AlTaCSi [R3m] / DFT-PBE / density 7.729 g/cm³ / mean distance to the nearest neighbour 2.255 Å / lattice constant a 3.052 Å / lattice constant c 19.81 Å / mean distance from the Ta site to its 3 nearest neighbours 2.228 Å
TaNbCo4 [F-43m], -1.6% uniaxial strain along [001] / DFT-PBE / density 11.22 g/cm³ / mean distance to the nearest neighbour 2.490 Å / shortest distance from Ta to its first shell of neighbours 2.752 Å / longest distance from Ta to its first shell of neighbours 2.904 Å / mean transverse strain 0.523 %
In2Au [Fm-3m] / DFT-PBEsol (remark: doubtful) / density 10.17 g/cm³; vs experimental value: density 10.3 g/cm³
Li3GaO3 [R32] / DFT-PBEsol / density 2.432 g/cm³ / mean distance to the nearest neighbour 1.802 Å / lattice constant a 10.28 Å / lattice constant c 3.099 Å / mean distance from the Li site to its 2 nearest neighbours 1.831 Å